First-principles data

## hexagonal tin niobium molybdenum sulfide (SnNbMo₂S₈) (space group P6̄m2)
r2SCAN+D3(BJ) results
average volume per atom: 19.3 Å³/atom

## Pd3Au2Ga2 (space group C2/m)
DFT (r2SCAN) results
electronic density of states near the Fermi level (within about 0.2 eV): 0.357 states/eV per atom

## hexagonal Rh-Co-Pt compound RhCo₆Pt (space group P6̄m2)
hybrid DFT (HSE06) results
total magnetic moment per atom: 1.67 Bohr magnetons per atom

## orthorhombic cobalt silicide (Co₅Si₆) (space group Immm)
DFT (r2SCAN) results
electronic density of states near the Fermi level (within about 0.4 eV): 0.207 states/eV per atom
degree of spin polarisation around EF: 20.29 %
Voigt–Reuss–Hill shear modulus: 87.53 GPa
Young's modulus (Voigt–Reuss–Hill average): 231.8 GPa
largest on-site spin moment: 0.995 μB
νH: 0.325

## orthorhombic Rh-Pt compound Rh₃Pt₄ (space group Immm), pressure: 8 GPa
DFT (r2SCAN) results
electronic density of states near the Fermi level (within about 0.2 eV): 1.655 states/eV per atom

## tetragonal Hf-Mn-Pd compound HfMnPd₆ (space group P4/mmm)
DFT (r2SCAN) results
average volume per atom: 15.4 Å³/atom

## YbPt5 (space group P6/mmm), +2.4% uniaxial strain along [0001], other dimensions held
DFT-PBEsol results
remark: doubtful: two programs disagree under PBEsol
electronic density of states near the Fermi level (within about 0.2 eV): 0.620 states/eV per atom
energy difference ΔE with respect to the unstrained lattice: 12.43 meV/atom

## monoclinic Cd₄Cu₂S₅O (space group C2/m), lattice parameters set to Ca₄Cu₂S₅O values
SOGGA results
electronic density of states near the Fermi level (within about 0.4 eV): 0.232 states/eV per atom